Simulation summary

V8CrRe (space group C2/m, no. 12)
functional: PBEsol
density of states within about 0.2 eV of the Fermi level: 1.248 states/eV per atom
shear modulus (Hill average): 53.57 GPa
Young's modulus (Hill average): 148.9 GPa
Poisson's ratio (Hill average): 0.390
longitudinal speed of sound in a polycrystal: 5.962 km/s
transverse speed of sound in a polycrystal: 2.534 km/s

TiSn2S2Te2Se2 (space group C2/m), -3% biaxial strain in the (100) plane
functional: LDA
density of states within about 0.2 eV of the Fermi level: 0.345 states/eV per atom

NbIrSi (space group P-62m), on the lattice of MoIrSi
functional: PBEsol
calculated band gap: 0.00 eV

Co4PtAl3 (space group P4mm)
functional: PBEsol+DMFT
largest lasting moment of a d shell in the paramagnet: 1.195 μB
largest instantaneous moment of a d shell: 1.724 μB
mass enhancement of the quasiparticles: 3.235